formula, space group, case, theory, remark, defect formation enthalpy ΔHf [eV]
AlB2-type hafnium diboride, #191, "neutral point defect Vac_Hf, 24-atom cell, Hf-rich", MS2, doubtful: it includes the strain energy of another functional's geometry, 5.52